DFT results

HSE06 on r2SCAN+rVV10 geometries run on zincblende Al0.67Sc0.33N with 12.5% Y cation substitution, zero stress, one Al26Sc16Y6N48 special quasirandom structure (SQS) (remark: this method missed its lab check) finished: computed VBM–CBM gap (counting any defect levels) = 3.59 eV